Q: What does HISS give for the F6PdSb (001) surface (space group Fm-3m) (4.2 Å thick)?
A: The calculated bandgap is 0.00 eV.

Q: What does DFT-HSE06 give for the CsI2Li (001) surface (space group P4/nmm) (10.5 Å thick)?
A: The conduction band minimum below the vacuum level is 1.38 eV.

Q: What does r²SCAN+rVV10 give for a substitutional Zr impurity at the Sc site in rock-salt scandium monoselenide (space group Fm-3m) (1 out of 16)?
A: The average DOS within approximately ±0.4 eV of the Fermi level is 0.632 states/eV per atom.

Task: estimate the DFT-r2SCAN result for the C5Nb2Ti3 (100) surface (space group C2/m) (4.4 Å thick).
Answer: nearest-neighbor distance averaged over all atoms 2.030 angstrom, extent of the slab's atomic coordinates along the surface normal 3.386 angstrom and minimum atomic pair distance r_min 2.017 angstrom

Task: estimate the DFT-r2SCAN result for Hf3N6Ti2Zr (space group P1).
Answer: a 3.153 angstrom, b 6.285 angstrom and unit-cell edge length c 7.051 angstrom

Task: estimate the v2-sregTM result for a sheet of PtSe2 (space group R-3m) (5 layers).
Answer: calculated bandgap 0.35 eV
In experiments on PtSe2 (1T, P-3m1), the band gap is 1.79 eV (monolayer, scanning tunneling spectroscopy).

Q: What does DFT-r2SCAN give for Pd5Ag3 (space group Cmmm)?
A: The Debye temperature from elastic constants is 263.5 K.

Task: estimate the DFT-r2SCAN result for the (0001) surface of Mg4Zn3 (space group P63/m) (9.2 Å film).
Answer: E_surf 0.68 J m⁻²

Q: What does DFT-PBEsol give for P substituting for Se (site 3 of 3) in Cd2Hg3Se3Te2 (space group Cm) (1 in 9)?
A: The energy of substitution is 1.14 eV.

Task: estimate the DFT-PBEsol result for a neutral I-on-Ge antisite in Cs2GeI4 (space group I4/mmm) (cell size N_atoms = 35) (remark: doubtful).
Answer: total magnetization of the cell 1 Bohr magnetons

Q: What does DFT-PBEsol give for the barium pyrovanadate (110) surface (space group C2/m) (18.5 Å thick) (remark: doubtful: the cells may differ in a second way, such as a distortion that only some of them made, so their differences needn't come from the stated change)?
A: The E_surf is 0.41 J m⁻².

Q: What does DFT-PBEsol give for Ca2MgSe3 (space group Immm)?
A: The transverse elastic wave velocity in the polycrystal is 2.967 km/s and the Debye temperature from elastic constants is 341.2 K.

Q: What does MS0 give for a substitutional Hf impurity at the Zr site in Al5Ni2Zr (space group I4/mmm) (1 out of 5) (remark: doubtful: it includes the strain energy of another functional's geometry)?
A: The energy of substitution is 0.43 eV.

Q: What does TM give for a substitutional S impurity at the N site in CNP2V4 (space group P-3m1) (1 out of 4) (remark: doubtful: it includes the strain energy of another functional's geometry)?
A: The energy of substitution is 1.30 eV.

Q: What does PBEsol+D3(BJ) give for a neutral In-on-As antisite (site 3 of 5) in As5GaIn4 (space group Cm) (vs. pure elements, 30 atoms/cell) (remark: doubtful: it includes the strain energy of another functional's geometry)?
A: The formation energy is 2.10 eV.

Task: estimate the r²SCAN+SOC result for the Pt2SiY (100) surface (space group Pnma) (3.6 Å thick).
Answer: E_surf 1.72 J m⁻²

Task: estimate the DFT-HSE06 result for a neutral Al monovacancy in Al2TiV (space group I4/mmm) (cell size N_atoms = 36).
Answer: average DOS within approximately ±0.4 eV of the Fermi level 0.498 states/eV per atom

Task: estimate the HSE12s result for a neutral Al-on-La antisite in Al2CoLaMg (space group P4/mmm) (cell size N_atoms = 30).
Answer: average DOS within approximately ±0.4 eV of the Fermi level 0.402 states/eV per atom

Task: estimate the PET-OMat-S (machine-learned potential) result for a substitutional Zn impurity at the In site (site 1 of 5) in AgBa2In7 (space group C222) (1 out of 21).
Answer: energy of substitution 0.14 eV

Task: estimate the DFT-HSE06 result for the (10-10) surface of CoPdSb2 (space group P-3m1) (10.3 Å film).
Answer: average DOS within approximately ±0.2 eV of the Fermi level 0.331 states/eV per atom

Q: What does DFT-r2SCAN give for Ba3CrO9Ta2 (space group P-3m1)?
A: The average DOS within approximately ±0.4 eV of the Fermi level is 0.143 states/eV per atom, the spin polarisation in the vicinity of the Fermi level is -64.96 % and the largest atomic spin magnetic moment is 2.316 Bohr magnetons.

Q: What does DFT-r2SCAN give for a neutral Al vacancy (next to 4 As) in Ga2Al2PAs3 (space group Amm2) (32-atom cell)?
A: The mean outward relaxation of the nearest neighbours around the defect is -0.173 angstrom and the largest displacement of a host atom is 0.204 angstrom.

Q: What does DFT-r2SCAN give for the Al3Ca2Rh (10-10) surface (space group P6_3/mmc) (14.4 Å thick)?
A: The E_surf is 0.96 J m⁻².

Task: estimate the DFT-PBEsol result for a neutral Pt-on-In antisite in ZrPtPdIn (space group F-43m) (32-atom cell, from the pure elements).
Answer: formation energy 0.09 eV

Q: What does r²SCAN+D3(BJ) give for HfZr2S5Te (space group P1)?
A: The formation enthalpy is -1.72 eV per atom.

Task: estimate the TASK result for dysprosium vanadate (space group I4_1/amd).
Answer: largest atomic spin magnetic moment 4.825 Bohr magnetons
Experiment gives it an ordered moment of 9 μB (for Dy, 1.85 K).

Task: estimate the DFT-PBEsol result for the niobium nitride (110) surface (space group I4_1md) (6.1 Å thick).
Answer: ionization potential (IP) 2.97 eV

Q: What does HISS give for the (010) surface of CaMg2S3 (space group Immm) (10.8 Å film)?
A: The conduction band minimum below the vacuum level is 1.49 eV.

Q: What does SevenNet-0 (machine-learned potential) give for CoHf2Sn (space group P2_1/m) (remark: doubtful: it relaxed to a cell whose proportions differ from the given one's by over 8%)?
A: The Hill shear modulus is 18.57 GPa, the Young's modulus (Voigt–Reuss–Hill average) is 52.41 GPa, the ν (Hill average) is 0.411, the v_L (polycrystal) is 3.323 km/s, the transverse elastic wave velocity in the polycrystal is 1.291 km/s and the Debye temperature from elastic constants is 160.8 K.

Task: estimate the DFT-PBEsol result for a substitutional Ta impurity at the In site in InPd (space group Pm-3m) (1 out of 16).
Answer: energy of substitution 1.17 eV

Task: estimate the DFT-HSE06 result for a film, in (110) orientation, of AlInPd2 (thickness ≈ 9 Å, Ga substituted for the outermost Al).
Answer: work function φ 4.57 eV

Task: estimate the DFT-PBEsol result for a film, in (100) orientation, of NbPt3 (thickness ≈ 9 Å).
Answer: average DOS within approximately ±0.2 eV of the Fermi level 0.643 states/eV per atom